{"formula": "Ga3RuY", "sg": "Pm-3m", "case": "Zn_Ga defect (10-fold site), substituted fraction x = 1/18", "xc": "DFT (PBEsol)", "ΔE_sub [eV]": 0.53}
{"formula": "C2NOZr4", "sg": "Cmmm", "xc": "SevenNet-0 (machine-learned potential)", "G_H [GPa]": 103.3, "Young's modulus E in the Hill approximation [GPa]": 269.2, "highest Γ-point phonon frequency of the simulation cell [cm-1]": 572.0, "excess enthalpy over a mechanical mixture of Cmmm Zr4C3O and Cmmm Zr4N3O [meV atom⁻¹]": -23.47, "VRH Poisson's ratio": 0.303, "speed of sound (longitudinal, polycrystalline) [km/s]": 7.335}
{"formula": "Cd7STe6", "sg": "R3m", "xc": "HSE06 hybrid DFT", "theoretical widest gap in the density of states around E_F [eV]": 1.185, "theoretical energy gap between occupied and unoccupied states [eV]": 1.185}
{"formula": "Pd8SbSe2 (110)", "sg": "C2/m", "case": "7.7 Å thick film", "xc": "r²SCAN+SOC", "electron work function [eV]": 4.69}